Calculated properties

La2InSi2 (space group Pbam), r2SCAN structure, axes c < a < b / r²SCAN + Boltzmann transport with a constant relaxation time (remark: this method missed its lab check on Hall coefficients for a constant mean free path; a component's sign depends on the scattering that is assumed; so anisotropic that a polycrystal's value can lie far from the mean) / ordinary weak-field Hall coefficient at 295 K (negative if electron-like) (field along a) -2.26 ×10⁻¹⁰ m³/C / ordinary weak-field Hall coefficient at 295 K (negative if electron-like) (field along b) 3.72 ×10⁻¹⁰ m³/C / ordinary weak-field Hall coefficient at 295 K (negative if electron-like) (field along c) 28.6 ×10⁻¹⁰ m³/C / ordinary weak-field Hall coefficient at 295 K (negative if electron-like) (averaged over directions) 10.0 ×10⁻¹⁰ m³/C